model SiOCH (amorphous SiO2, methylated, Si-CH3: 2.8/nm², OH: 1.4/nm²) after the step MoOCl4 + O-H* → O-MoOCl3* + HCl, reaction MoOCl3* + H2 → MoHOCl2* + HCl, 1.45 nm² of surface per supercell by r²SCAN+rVV10 (remark: one patch of a glass that a learned potential made; the reference surface relaxed to a lower form; the slab may have a lower form) → length of the Mo-H bond created by the reaction, measured in the product 1.68 Å
amorphous HfO2 with 6.7 OH per nm², carrying the product of O-H* + MoO2Cl2 → O-MoO2Cl* + HCl, reaction MoO2Cl* + H2 → MoHO2* + HCl, 1.19 nm² cell by r²SCAN+rVV10 (remark: one patch of a glass that a learned potential made) → length of the Mo-H bond created by the reaction, measured in the product 1.80 Å